orthorhombic Mg₂CdS₃ (Cmc2₁) by DD-RSH-CAM with spin-orbit coupling → calculated excess of the least direct gap over the band gap by DD-RSH-CAM 0.00 eV
orthorhombic Cs₂MgBr₄ (Pnma) by DD-RSH-CAM with spin-orbit coupling → calculated excess of the least direct gap over the band gap by DD-RSH-CAM 0.00 eV
Ca2Cd2P3 (C2/m) by DD-RSH-CAM with spin-orbit coupling → calculated excess of the least direct gap over the band gap by DD-RSH-CAM 0.14 eV
corundum-type Mg₄Ta₂O₉ (P-3c1) by DD-RSH-CAM with spin-orbit coupling → calculated excess of the least direct gap over the band gap by DD-RSH-CAM 0.00 eV
orthorhombic perovskite ScAlO₃ by DD-RSH-CAM → calculated excess of the least direct gap over the band gap by DD-RSH-CAM 0.18 eV
tetragonal Ga₂SiTe (I-42d) by DD-RSH-CAM with spin-orbit coupling → calculated excess of the least direct gap over the band gap by DD-RSH-CAM 0.11 eV
Li2BaTe2 (P-3m1) by DD-RSH-CAM with spin-orbit coupling → calculated excess of the least direct gap over the band gap by DD-RSH-CAM 0.55 eV
monoclinic Hg₆Si₂O₇ (C2/m) by DD-RSH-CAM with spin-orbit coupling → calculated excess of the least direct gap over the band gap by DD-RSH-CAM 0.47 eV
Pb2UO5 (C2/c) by DD-RSH-CAM with spin-orbit coupling → calculated excess of the least direct gap over the band gap by DD-RSH-CAM 0.07 eV
smithsonite (ZnCO₃) (R-3c) by DD-RSH-CAM with spin-orbit coupling → calculated excess of the least direct gap over the band gap by DD-RSH-CAM 0.86 eV
hexagonal Al₄SiC₄ by DD-RSH-CAM → calculated excess of the least direct gap over the band gap by DD-RSH-CAM 0.74 eV
Ga4SbAs3 (P-43m) by DD-RSH-CAM with spin-orbit coupling → calculated excess of the least direct gap over the band gap by DD-RSH-CAM 0.00 eV
orthorhombic TlAgTe (Pnma) by DD-RSH-CAM with spin-orbit coupling → calculated excess of the least direct gap over the band gap by DD-RSH-CAM 0.15 eV
K2CdSnO4 (C2) by DD-RSH-CAM with spin-orbit coupling → calculated excess of the least direct gap over the band gap by DD-RSH-CAM 0.00 eV
rhombohedral Sc₆WO₁₂ (R-3) by DD-RSH-CAM with spin-orbit coupling → calculated excess of the least direct gap over the band gap by DD-RSH-CAM 0.07 eV
orthorhombic ordered Ga₀.₂Al₀.₈Sb (Imm2) by DD-RSH-CAM with spin-orbit coupling → calculated excess of the least direct gap over the band gap by DD-RSH-CAM 0.29 eV
orthorhombic MgGeN₂ (Pna2₁) by DD-RSH-CAM with spin-orbit coupling → calculated excess of the least direct gap over the band gap by DD-RSH-CAM 0.00 eV
Ca2PN3 (Cmce) by DD-RSH-CAM → calculated excess of the least direct gap over the band gap by DD-RSH-CAM 0.04 eV
rhombohedral Sc₃GaO₆ (R-3) by DD-RSH-CAM with spin-orbit coupling → calculated excess of the least direct gap over the band gap by DD-RSH-CAM 0.09 eV
MgBeTe2 (I-42d) by DD-RSH-CAM with spin-orbit coupling → calculated excess of the least direct gap over the band gap by DD-RSH-CAM 0.00 eV
CdZn4Te4S (Imm2) by DD-RSH-CAM with spin-orbit coupling → calculated excess of the least direct gap over the band gap by DD-RSH-CAM 0.00 eV
AgIn3P2Se2 (P-4m2) by DD-RSH-CAM with spin-orbit coupling → calculated excess of the least direct gap over the band gap by DD-RSH-CAM 0.00 eV
cubic ordered Mg₀.₇₅Zn₀.₂₅Te (P-43m) by DD-RSH-CAM with spin-orbit coupling → calculated excess of the least direct gap over the band gap by DD-RSH-CAM 0.00 eV
β-Zr₂O(PO₄)₂ by DD-RSH-CAM with spin-orbit coupling → calculated excess of the least direct gap over the band gap by DD-RSH-CAM 0.14 eV